Computed values

According to DFT-PBEsol, a neutral Fe vacancy in FeCoPt2 in I4/mmm (32-atom cell) has a near-Fermi-level density of states (DOS, window half-width ≈ 0.4 eV) of 0.956 states/eV per atom, a spin polarization near E_F of -37.00 %, a cell spin magnetic moment of 40.99 Bohr magnetons and a largest atomic spin magnetic moment of 3.024 Bohr magnetons.
At the r2SCAN+D3(BJ)+SOC level, the (100) surface of SrMgPt2Sn in I-4m2 (8.7 Å film) shows an E_surf of 1.3 J/m2.
According to AM05, a neutral O interstitial in In3AlN4 in Amm2 (32-atom cell, from the pure elements) (remark: doubtful: it includes the strain energy of another functional's geometry) has a defect formation energy of -0.3 eV.
At the LDA+SOC level, P substituting for C (site 1 of 2) in Nb4GaC3 in P63/mmc (16.7% P) shows a near-Fermi-level density of states (DOS, window half-width ≈ 0.4 eV) of 0.399 states/eV per atom.
According to DFT-PBEsol, the (100) surface plane of NbRbCs2OF5 in I4mm (film thickness 9.9 Å) (remark: doubtful: the average over energy may be far from the value at the Fermi level itself, and can even change the other way) has a near-Fermi-level density of states (DOS, window half-width ≈ 0.2 eV) of 0.625 states/eV per atom.
At the r2SCAN-L level, a neutral Rh vacancy in Ca2RhZn3 in R-3m (24-atom cell) shows a near-Fermi-level density of states (DOS, window half-width ≈ 0.4 eV) of 0.559 states/eV per atom.
According to DFT-r2SCAN, the (101) surface plane of AuZr4As in P4/mcc (film thickness 6.3 Å) has a near-Fermi-level density of states (DOS, window half-width ≈ 0.2 eV) of 1.087 states/eV per atom.
At the DFT-HSE06 level, Ag3Sc3Mg2 in C2/m shows a near-Fermi-level density of states (DOS, window half-width ≈ 0.4 eV) of 0.546 states/eV per atom.
At the HSE12 level, W_Sc (8-fold site) in Cu2CoSc3 in Cmmm (16.7% W substitution) shows a near-Fermi-level density of states (DOS, window half-width ≈ 0.4 eV) of 0.365 states/eV per atom, a spin polarization near E_F of 7.72 %, a cell spin magnetic moment of 1.664 Bohr magnetons and a largest atomic spin magnetic moment of 1.780 Bohr magnetons.
At the r2SCAN+D3(BJ) level, SnHf2Se6 in C2/m shows a calculated width of the largest electronic gap close to E_F of 0.438 eV and a calculated gap between the highest occupied and lowest unoccupied levels of 0.438 eV.
At the MACE-MPA-0 (machine-learned potential) level, Be_Pt in fluorite-type Sn2Pt (1-in-8 replacement) shows an energy of substitution of 2.4 eV.
At the HSE03 level, the (110) surface plane of Mo2TiZr3N6 in C2/m (film thickness 8.9 Å) shows a near-Fermi-level density of states (DOS, window half-width ≈ 0.2 eV) of 0.231 states/eV per atom.
At the PBEsol+DMFT level, Co_Mn in B2 MnNi in Pm-3m (1-in-16 replacement) shows a maximum long-time d-shell magnetic moment in the paramagnetic phase of 3.636 Bohr magnetons and a maximum instantaneous local moment of a d shell of 3.768 Bohr magnetons.
According to DFT-r2SCAN, Ga_Sc⁰ in Ga2Ni2ScLa in P-3m1 (supercell of 24 atoms) has a mean outward relaxation of the nearest neighbours around the defect of -0.094 Å and a largest displacement of a host atom of 0.397 Å.
According to PET-OMat-S (machine-learned potential), Al8PtCo5 in P2/m (remark: doubtful) has an excess enthalpy over a mechanical mixture of R-3m Pt3Al4 and R-3m Co3Al4 of 15.28 meV atom⁻¹.
At the DFT-r2SCAN level, Se substituting for Bi (12-fold site) in Ba5Bi2O2 in P4/mmm (1 in 8) shows an energy of substitution of -0.7 eV.
At the DD-r2SCANH level, a neutral Al vacancy (site 1 of 2) in ScAl4N5 in I-4m2 (50-atom cell) shows a calculated gap between the highest occupied and lowest unoccupied levels of 1.430 eV, a cell spin magnetic moment of 3 Bohr magnetons and a largest atomic spin magnetic moment of 0.665 Bohr magnetons.
At the DFT-PBEsol level, a neutral Ga-on-Ir antisite in HfIrGa5 in P4/mmm (28-atom cell, from the pure elements) shows a defect formation energy of 2.6 eV.
At the HSE06+D3 level, a sheet of ScSbSe2Te in Cm (2 layers) shows a calculated energy band gap of 0.6 eV.
According to MGGAC, a neutral S-on-Te antisite in VSnS3Te in P3m1 (24-atom cell) has a near-Fermi-level density of states (DOS, window half-width ≈ 0.4 eV) of 0.245 states/eV per atom, a spin polarization near E_F of 61.96 %, a cell spin magnetic moment of 4.74 Bohr magnetons and a largest atomic spin magnetic moment of 1.564 Bohr magnetons.
At the DFT-HSE06 level, Va_Sb⁰ (site 2 of 2) in La8Sb5Te in I-4 (28-atom supercell, referenced to the pure elements) (remark: doubtful: it includes the strain energy of another functional's geometry) shows a defect formation energy of 4.1 eV.
At the HISS level, the (110) surface plane of ZnFe in P4/mmm (film thickness 10.7 Å) (remark: doubtful: the cells may be in different spin or electronic states, so their differences needn't come from the stated change) shows an E_vac − E_F of 4.1 eV.
At the DFT-PBEsol level, Cr_Pt in L12 Cu3Pt (1-in-8 replacement) (remark: doubtful: the average over energy may be far from the value at the Fermi level itself, and can even change the other way) shows a near-Fermi-level density of states (DOS, window half-width ≈ 0.4 eV) of 0.480 states/eV per atom.
At the DFT-r2SCAN level, a neutral Rb vacancy in Rb2PdF3Br in Amm2 (28-atom cell) shows a mean outward relaxation of the nearest neighbours around the defect of 0.159 Å and a largest displacement of a host atom of 0.331 Å.
According to DFT-r2SCAN, Hf_Ag in chalcopyrite silver aluminium sulfide (1-in-8 replacement) has an energy of substitution of 2.2 eV.
At the HISS level, Hg_Al in AlFeGe in P4/nmm (1-in-8 replacement) shows a near-Fermi-level density of states (DOS, window half-width ≈ 0.4 eV) of 0.203 states/eV per atom, a spin polarization near E_F of 31.30 %, a cell spin magnetic moment of 7.371 Bohr magnetons and a largest atomic spin magnetic moment of 2.106 Bohr magnetons.
At the DFT-r2SCAN level, the (100) surface of Fe3Pt4Ni2 in C2/m (7.8 Å film) shows an E_surf of 2.1 J/m2.
According to DFT (LDA), Ca_Co in fcc cobalt (1-in-27 replacement) (remark: doubtful: it includes the strain energy of another functional's geometry) has an energy of substitution of 2.3 eV.
At the DFT-r2SCAN level, CsIBr in Cm shows a V/N of 53 Å³ per atom.
According to DFT-HSE06, Mn_Co in CoRb2Se2 in Ibam (1-in-6 replacement) (remark: not the ground state) has a calculated width of the largest electronic gap close to E_F of 2.614 eV, a calculated gap between the highest occupied and lowest unoccupied levels of 2.614 eV, a cell spin magnetic moment of 20 Bohr magnetons and a largest atomic spin magnetic moment of 4.520 Bohr magnetons.
At the DFT (LDA) level, a 2D form of SnPdS4 in P2/m (2-layer-thick film) shows an electron affinity χ of 5.6 eV.
According to r2SCAN+D4, P_Se in GaZn2AgSe4 in I-42m (1-in-16 replacement) (remark: doubtful: it includes the strain energy of another functional's geometry) has an energy of substitution of 1.7 eV.